Simulation summary

rev-vdW-DF2 run on K5Ag2Se2Cl3 [P-3m1] finished: formation energy = -1.42 eV atom⁻¹
PBEsol against the same mixture run on Li4Pt3O8 [R-3m], compare: mixture finished: formation energy with respect to competing phases (PBEsol) = 38 meV atom⁻¹